Computed values

| compound | space group | system | theory | remark | result |
|---|---|---|---|---|---|
| an extra Au atom in amorphous HfO2 | - | charge +1, mean over cells' lowest sites | r2SCAN | this method missed its lab check; a learned potential made the glass | nearest-neighbour distance from Au 2.02 angstrom |
| gold interstitial in amorphous Si2N2O | - | charge state -1, ground-state site in each structural model, averaged over models | r2SCAN | this method missed its lab check; a learned potential made the glass | nearest-neighbour distance from Au 2.25 angstrom |
| an extra Au atom in amorphous Si3N4 | - | charge +1, mean over cells' lowest sites | r2SCAN | this method missed its lab check; a learned potential made the glass; the guest binds to a flaw of the glass in some cells | nearest-neighbour distance from Au 2.04 angstrom |
| AsGa | F-43m | Au_Ga at the Ga core of the vacancy-type Frank partial dislocation, 1/3⟨111⟩ partial dislocation, line along ⟨110⟩, fault in the (111) plane, core configuration of lowest energy found, periodic images of the defect 16.0 Å apart along the line | r2SCAN | - | nearest-neighbor distance of Au in bulk, q = -1 2.49 angstrom; Löwdin atomic charge on Au in the bulk (q = -1) 0.67 e; Hirshfeld-projected atomic moment of gold in the bulk for defect charge -1 0.20 μ_B |